DFT results

a-InGaO (In:Ga = 1:5), O atom (bonded to 1 In and 2 Ga; 3.32 Å from the defect) at an O vacancy (charge 0; the missing O was bonded to 2 In and 2 Ga; nearest metals Ga at 1.0 Å, Ga at 2.2 Å, In at 2.2 Å, In at 2.8 Å and Ga at 3.2 Å) by LAK on r²SCAN geometries (remark: such values missed their lab check; a learned potential made the glass; the sign means little, as η is near 1) -> ¹⁷O quadrupolar coupling constant C_Q -3.47 MHz
amorphous Ga-Zn oxide (Ga:Zn = 2:1), O atom (bonded to 2 Ga and 1 Zn; 2.80 Å from the defect) at an O vacancy holding one H (charge +1; as H on metal; the missing O was bonded to 2 Ga and 1 Zn; nearest metals Ga at 2.1 Å, Zn at 2.4 Å, Ga at 2.5 Å, Ga at 2.6 Å and Zn at 3.2 Å) by HSE06 on r²SCAN geometries (remark: such values missed their lab check; a learned potential made the glass) -> ¹⁷O quadrupolar coupling constant C_Q 6.01 MHz
a-InGaO (In:Ga = 2:1), O atom (bonded to 2 In and 2 Ga; 3.22 Å from the defect) at an O vacancy holding one H (charge +1; as H on metal; the missing O was bonded to 2 In and 1 Ga; nearest metals Ga at 1.9 Å, In at 2.3 Å, In at 2.6 Å, In at 3.2 Å and In at 3.4 Å) by HSE06 on r²SCAN geometries (remark: such values missed their lab check; a learned potential made the glass) -> ¹⁷O quadrupolar coupling constant C_Q -2.32 MHz
am-Ga2O3, O atom (bonded to 3 Ga at 1.82 to 2.13 Å), quenched structure 8, no defects by HSE06 on r²SCAN geometries (remark: such values missed their lab check; a learned potential made the glass) -> ¹⁷O quadrupolar coupling constant C_Q 6.33 MHz